DFT results

1. hydroxylated α-Al$_2$O$_3$(0001) (15.3 bridging OH nm⁻²), reaction O-H* + O-Al(acac)2* → (O)2Al(acac)* + Hacac (later ligand exchange; following O-H* + Al(acac)3 → O-Al(acac)2* + Hacac; the grafted Al is bonded to one O and two OH of the surface), 1.37 nm² supercell: r2SCAN+rVV10 (remark: so low a frequency is only rough) lower bound for the imaginary frequency ν‡ at the saddle point 75 1/cm
2. (110)-oriented silicon in which every top surface atom carries one H atom, etch step (*Si)(*SiH)2SiH + H2O(g) + NH3(g) → (*Si)(*SiH)2Si(OH) + H2(g) + NH3(g) (H2O replacing H, with NH3 as the proton's relay), 1.25 nm² surface cell: r2SCAN+rVV10 (remark: so low a frequency is only rough) ν$_{imag}$(TS) (lower bound) 92 1/cm
3. α-cristobalite SiO$_2$(101) surface with 4.9 single silanol groups/nm², reaction O-GaMe2* + Me2NNH2 → O-GaMe(NHNMe2)* + CH4 (co-reactant's ligand exchange; following O-H* + GaMe3 → O-GaMe2* + CH4; the grafted Ga is bonded to one O and one OH of the surface), 1.63 nm² supercell: r2SCAN+rVV10 lower bound for the imaginary frequency ν‡ at the saddle point 851 1/cm
4. bare monoclinic ZrO2(-111), reaction InMe3 → InMe2* + Me* (dissociative adsorption), 1.33 nm² cell: r2SCAN+rVV10 (remark: the saddle may be that of another motion; so low a frequency is only rough) lower bound for the imaginary frequency ν‡ at the saddle point 40 1/cm